Simulation summary

tetragonal RuWO4 [P-421m], (100) slab, d_slab = 9.5 Å by PBEsol → mean distance to the nearest neighbour 1.888 Å, distance between the film's outermost nuclei 9.603 Å, shortest distance between two atoms 1.814 Å
monoclinic In2ScYN4 [C2/m], (010) slab, d_slab = 5.0 Å by PBE → mean distance to the nearest neighbour 2.234 Å, distance between the film's outermost nuclei 3.345 Å, shortest distance between two atoms 2.084 Å
rock-salt SnAs [Fm-3m], (001) surface, 14.3 Å film by PBEsol → mean distance to the nearest neighbour 2.779 Å, distance between the film's outermost nuclei 11.40 Å, shortest distance between two atoms 2.729 Å
tetragonal Al2Y3 [P42/mnm], (100) slab, d_slab = 16.5 Å by PBE → mean distance to the nearest neighbour 2.990 Å, distance between the film's outermost nuclei 15.62 Å, shortest distance between two atoms 2.758 Å
elemental iron, (001) slab, t ≈ 8 Å, outermost Fe atoms replaced with Ni by PBEsol (remark: doubtful: the cells may be in different spin or electronic states, so their differences needn't come from the stated change) → mean distance to the nearest neighbour 2.406 Å, height between the outermost atoms 7.429 Å, distance from a replaced site to the nearest atom of the rest of the film 2.442 Å
orthorhombic Si3C [Pmn21], (100) slab, d_slab = 8.4 Å by PBEsol → mean distance to the nearest neighbour 1.860 Å, distance between the film's outermost nuclei 6.696 Å, shortest distance between two atoms 1.779 Å
face-centered cubic zirconium, (001) slab, d_slab = 6.7 Å by r2SCAN → mean distance to the nearest neighbour 3.092 Å, distance between the film's outermost nuclei 4.205 Å, shortest distance between two atoms 3.092 Å
orthorhombic platinum monosilicide [Pnma], (100) slab, d_slab = 8.4 Å by PBEsol → mean distance to the nearest neighbour 2.384 Å, distance between the film's outermost nuclei 7.303 Å, shortest distance between two atoms 2.349 Å
trigonal AlCo2 [P-3m1], (11-20) slab, d_slab = 5.9 Å by PBEsol → mean distance to the nearest neighbour 2.375 Å, distance between the film's outermost nuclei 4.211 Å, shortest distance between two atoms 2.346 Å
monoclinic NiPtGe2 [P21/m], (010) slab, d_slab = 3.6 Å by PBEsol → mean distance to the nearest neighbour 2.411 Å, distance between the film's outermost nuclei 2.725 Å, shortest distance between two atoms 2.380 Å
rutile magnesium difluoride [P42/mnm], (001) slab, d_slab = 4.6 Å by PBE → mean distance to the nearest neighbour 1.908 Å, distance between the film's outermost nuclei 3.112 Å, shortest distance between two atoms 1.887 Å
alpha-moly disilicide [I4/mmm], (001) slab, d_slab = 11.8 Å by PBE → mean distance to the nearest neighbour 2.558 Å, distance between the film's outermost nuclei 10.26 Å, shortest distance between two atoms 2.511 Å